DFT results

## triclinic CuSiF₆ [P1̄, No. 2]
HSE results
theoretical E_gap: 4.75 eV